Calculations on Au (Fm-3m, no. 225) (in shear on (110) along [001], other stresses relaxed) with r2SCAN meta-GGA (remark: past the first instability in r2SCAN) yield a lowest phonon frequency (over a small supercell's wavevectors without the translations, negative if imaginary, at 10.5% shear strain) of 0.82 THz and a lowest phonon frequency (over a small supercell's wavevectors without the translations, negative if imaginary, at 12.2% shear strain) of 0.69 THz.
Calculations on NiAl (Pm-3m) (in shear on (123) along [-1-11], other stresses relaxed) with r2SCAN meta-GGA yield a lowest phonon frequency (over a small supercell's wavevectors without the translations, negative if imaginary, at 35% shear strain) of 2.66 THz.